Computed values

compound  system  theory  remark  C_Q (e²qQ/h) of ⁶⁷Zn [MHz]
glassy InGaZnO4  Zn atom (bonded to 4 O; 3.23 Å from the defect) at an O vacancy holding two H (charge +2; as one H on metal and a hydroxyl; the missing O was bonded to 2 In, 1 Ga and 1 Zn; nearest metals Ga at 2.0 Å, In at 2.2 Å, Zn at 2.5 Å, In at 2.5 Å and Zn at 3.2 Å)  HSE06 on r²SCAN geometries  such values missed their lab check; a learned potential made the glass  -25.3